{"compound": "Nb₆P₃Rb₂S₆", "space_group": "#189", "method": "r2SCAN", "E_f [eV/atom]": -1.3}
{"compound": "In₅LiRh₆", "space_group": "#12", "method": "PBEsol", "E_f [eV/atom]": -0.4}
{"compound": "In₂Ni₄O₁₂RhSb", "space_group": "#146", "method": "r2SCAN+U", "E_f [eV/atom]": -1.4}
{"compound": "monoclinic BaCO₃", "method": "r2SCAN", "E_f [eV/atom]": -2.4, "experimental value": "BaCO3 (SOL-A): formation enthalpy = -1216.3 kJ/mol (298.15 K)"}